First-principles data

According to LAK + Boltzmann transport with a constant mean free path, sodium thallide in No. 63 (r2SCAN structure, axes c < b < a) (remark: not checked against measurements) has an orbital MR (B ⊥ I, Bλ = 100 T nm, three-axis average) of 4.6 %, an orbital MR (B ⊥ I, Bλ = 1000 T nm, three-axis average) of 88 %, a relative resistivity change from orbital motion in a longitudinal magnetic field, averaged over three axes at Bℓ = 100 T nm of 2.1 % and a relative resistivity change from orbital motion in a longitudinal magnetic field, averaged over three axes at Bℓ = 1000 T nm of 27 %.
According to r2SCAN, a Zn atom (bonded to 4 O; 3.24 Å from the defect) at interstitial H (charge -1; as H on metal; nearest metals Zn at 1.6 Å, Zn at 1.7 Å, Zn at 3.2 Å, Zn at 3.2 Å and Zn at 3.2 Å) in amorphous Ga-Zn mixed oxide with a molar Ga-to-Zn ratio of 1:5 (remark: not checked against measurements; a learned potential made the glass; usually not the lowest form at this charge; without the cell's charged background, about 0.2 eV higher per unit of positive charge; with the core hole its sign may differ) has a Zn 1s binding energy shift without final-state effects, relative to the Zn average in the defect-free film of -0.02 eV and a Zn 1s binding energy shift in the initial-state approximation, relative to the same atom without the defect of 0.09 eV.
At the r2SCAN+rVV10//rev-vdW-DF2 level, the reaction Ti(N(CH3)2)2Cl2* + Al(N(CH3)2)2* → Al(N(CH3)2)2Cl* + Ti(N(CH3)2)2Cl* on Al-terminated Al3Ti(110) (remark: the same calculation in rev-vdW-DF2 missed its lab check; may include the slab's own magnetism) shows a reaction barrier referenced to the separately adsorbed reactants of 0.88 eV.
At the B3LYP-D4/C-PCM level, the aqueous cleavage of the Hf-O bond of Hf(OH)3-OSi(OH)3 (a cluster model of a silicate of Hf) by water (3 further explicit waters, in pure water, hydrolysis) (remark: this method missed its lab check; the metal has fewer neighbors than in many solids, so may react far more easily than its film; the metal may hold too few waters; ωB97M-V's barriers on metals are below measured ones; forms with a further bridge, which can be much lower, were left out) shows a ΔG(lower → upper point) at T = 25 °C using the barrier-determining pair from ωB97M-V of 45.0 kJ/mol.
According to ωB97M-V/SMD//B3LYP-D4 with 12 explicit outer waters, the aqueous equilibrium [RuF(OH)(H2O)4]²⁺ ⇌ [RuF(OH)2(H2O)3]⁺ + H⁺ (remark: this method missed its lab check; the method's mean absolute error on like measurements is 1.6 log units) has an acidity constant pK_a at 25 °C of 0.1 and a ΔG°_rxn(25 °C) of 0.5 kJ/mol.
At the r2SCAN level, an O atom (bonded to 2 In, 1 Ga and 1 Zn; 2.54 Å from the defect) at an O vacancy (charge 0; the missing O was bonded to 3 In and 1 Ga; nearest metals In at 1.4 Å, Ga at 2.1 Å, In at 2.3 Å, In at 2.6 Å and Zn at 3.3 Å) in amorphous In-Ga-Zn-O (In:Ga:Zn = 3:2:1) (remark: not checked against measurements; a learned potential made the glass; it may ionize in a larger cell; with the core hole its sign may differ) shows an O 1s binding energy shift without final-state effects, relative to the O average in the defect-free film of -0.17 eV and an O 1s binding energy shift in the initial-state approximation, relative to the same atom without the defect of 0.22 eV.
At the PW6B95-D3(BJ)//ωB97X-D3(BJ) level, the reactant complex of the gas-phase ligand exchange Ru(Me-amd)2(CO)2 + BH3 → RuH(Me-amd)(CO)2 + BH2N(C(CH3)(NCH3))(CH3) (singlet; Me-amd: N,N'-dimethylacetamidinate) (remark: not checked against measurements) shows a H_rel (298 K, separated reactants as zero) of -123.2 kJ/mol.
At the HSE06 level, F on O's site in anatase TiO2 in I41/amd (remark: a further charge may be stable; this method missed its lab check) shows a highest stable charge q of 1 e and a lowest thermodynamically stable charge state of 0.00 e.
According to transition-state theory on rev-vdW-DF2//r2SCAN+rVV10, the reaction N-H* + MoO2Cl2 → N-MoO2Cl* + HCl at a full inhibitor layer of butylamine (bound by BuNH2 → C4H11N*; 1.7 per nm²) on amorphous Si3N4, surface groups: 4.3 NH2/nm² + 4.3 NH/nm² (1.16 nm² cell, gas at 10 Pa) (remark: not checked against measurements; an unconfirmed saddle; its edge-sharing tetrahedra may be unusually reactive; one patch of a glass that a learned potential made; the separated products may be too high; the slab has a lower form; with estimated vibrations) has a log10 of the site-normalised net rate (s⁻¹) at 250 °C, parallel reactions not considered of 1.7, a log10 of the site-normalised net rate (s⁻¹) at 400 °C, parallel reactions not considered of 3.3 and a log10 of the site-normalised net rate (s⁻¹) at 550 °C, parallel reactions not considered of 3.1.
At the r2SCAN on r2SCAN+rVV10 geometries level, a C atom (in C6H20HfN3O3Zr; bonded to 3 H and N; one of 6 alike) of the adsorbed product of the step Hf-O-H* + Zr(NMe2)4 → Hf-O-Zr(NMe2)3* + HNMe2 (earlier: HfCl4 binds at O-H and loses Cl as HCl, then H2O replaces the grafted group's Cl with OH, releasing HCl (three times)) on α-cristobalite SiO2(101) with 4.9 single silanols per nm² (coverage 0.61 per nm²) (remark: the product may have lower forms) shows an initial-state Bader charge of C (no core hole) of 0.36 e, a Q_Bader of C (final state, incl. core-hole charge) of -0.74 e, a Bader electrons gained by the adsorbate upon core-hole creation (overestimates the charge transfer) of 0.08 and a range of initial-state C 1s core-level shifts among like atoms (max − min) of 0.44 eV.
At the PBE0-D3(BJ)//ωB97X-D3(BJ) level, the gas-phase dissociative electron attachment e⁻ + Rh(Me-amd)(C2H4) → Rh(C2H4)⁻ + Me-amd (Me-amd: N,N'-dimethylacetamidinato) (remark: not checked against measurements) shows a 0 K thermochemical threshold energy of 2.56 eV.
According to rev-vdW-DF2, gaseous Ti2(C6H15NSi)2(NMe2)4 in the saturated vapor over solid Ti2(C6H15NSi)2(NMe2)4 (C6H15NSi has SMILES CC[Si]([N-2])(CC)CC) (molecular crystal, space group P21/c, 2 formula units per primitive cell) (remark: this method missed its lab check on differences between like compounds; melting and decomposition are ignored; this method overstates metal-organics' vapor pressures, on average over tenfold; this functional's sublimation energies depend on the pseudopotentials) has a vapour-phase mole fraction at the temperature where the vapour pressure reaches 1 Torr of 1.
According to ωB97X-D3(BJ), gaseous WO2(OEt)2⁺ (doublet, cation of: diethoxodioxotungsten) has a charge on the W atom from Hirshfeld population analysis (HPA) of 1.03 e, a lowest Hirshfeld charge on a terminal O atom bonded to the central W of -0.21 e, a highest Hirshfeld charge on a terminal O atom bonded to the central W of -0.09 e, a Hirshfeld charge on each ethoxo ligand of 0.13 e, a Hirshfeld spin on W of -0.04 and a lowest integrated spin density of one terminal O on the central W (Hirshfeld partitioning) of 0.16.
According to LAK + Landauer transport, the interface between N-terminated rocksalt TaN(111) and fcc Rh(111) (listed from the bottom up, matched at 3:4 surface cells, strained by up to 0.1%, each crystal's close-packed rows turned from the last one's by 30°) (remark: the same calculation in r2SCAN missed its lab check on sharp joins of pure metals; an idealized interface; a lower structure may exist) has an AR of 2.37 fΩ m², a mean electron reflectivity (incidence from the lower TaN) of 79.4 %, a mean electron reflectivity seen from the upper Rh of 84.4 % and a G/A (Landauer) of 0.3456 ×10¹⁵ S/m².
At the DD-r2SCAN level, a missing hafnium atom (v_Hf) in monoclinic hafnium dioxide (net spin 0 μB at charge 0 and 1 μB at charge -1) (remark: a lower electronic state was found; the carrier changes its orbital on the way; one vibration describes it poorly; the host also self-traps holes; such barriers missed their lab check, and real ones can be far lower) shows a classical barrier for hole capture at charge state -1 (configuration-coordinate diagram) of 0.03 eV and a Marcus activation energy for hole capture by the defect in charge state -1 of 0.09 eV.
At the HSE06 level, chlorine incorporated in place of oxygen in a low-density amorphous InGaZnO4 network (mass density 4.75 g/cm³) (mean over sites) (remark: a learned potential made the glass; not checked against measurements; the sites that gave a value needn't be typical) shows a reaction energy ΔE for V_O (charge 0) + ½Cl2 → filled site (charge +1) with EF at the conduction band minimum (negative if favourable) of -1.72 eV and a reaction energy ΔE for V_O (charge +2) + ½Cl2 → filled site (charge +1) with EF at the conduction band minimum (negative if favourable) of -2.57 eV.